PET-OMAD-S (machine-learned potential) predicts that pyrite-type AuSb2 (under an applied pressure of 2 GPa) has a longitudinal speed of sound in a polycrystal of 3.540 km/s, a transverse speed of sound in a polycrystal of 1.583 km/s and an elastic Debye temperature of 183.9 K. When AuSb2 (Pa-3) at ambient pressure is measured, the Debye temperature is 152 K (from 197Au recoil-free fraction, Mössbauer recoil-free fraction).
PBEsol predicts that AlGaN2 [R3m] (+0.5% [1-100] uniaxial strain) has a longitudinal speed of sound in a polycrystal of 8.506 km/s, a transverse speed of sound in a polycrystal of 4.852 km/s and an elastic Debye temperature of 722.4 K.
PBEsol gives L12 SnPd3 a longitudinal speed of sound in a polycrystal of 4.822 km/s, a transverse speed of sound in a polycrystal of 2.415 km/s and an elastic Debye temperature of 322.1 K.
PBEsol predicts that B2 AlIr has a longitudinal speed of sound in a polycrystal of 5.306 km/s, a transverse speed of sound in a polycrystal of 2.717 km/s and an elastic Debye temperature of 381.7 K.
PET-OMAD-S (machine-learned potential) predicts that niningerite (MgS) (under an applied pressure of 15 GPa) has a longitudinal speed of sound in a polycrystal of 9.352 km/s, a transverse speed of sound in a polycrystal of 5.199 km/s and an elastic Debye temperature of 698.6 K.
PET-OMAD-S (machine-learned potential) predicts that L12 Ir3Ta has a longitudinal speed of sound in a polycrystal of 5.269 km/s, a transverse speed of sound in a polycrystal of 3.091 km/s and an elastic Debye temperature of 417.1 K.
PET-OMAD-S (machine-learned potential) gives Si (under an applied pressure of 8 GPa) a longitudinal speed of sound in a polycrystal of 8.653 km/s, a transverse speed of sound in a polycrystal of 4.485 km/s and an elastic Debye temperature of 564.5 K. When Si (Fd-3m) at ambient pressure is measured, the longitudinal speed of sound is 9101 m/s, the transverse speed of sound is 5.39 km/s (single crystal) and the Debye temperature is 630 K (approximate value).
PET-OMAD-S (machine-learned potential) gives rock-salt HfC (under an applied pressure of 8 GPa) a longitudinal speed of sound in a polycrystal of 6.105 km/s, a transverse speed of sound in a polycrystal of 3.604 km/s and an elastic Debye temperature of 521.5 K. When HfC (NaCl type, Fm-3m) at ambient pressure is measured, the Debye temperature is 549 K (calorimetric).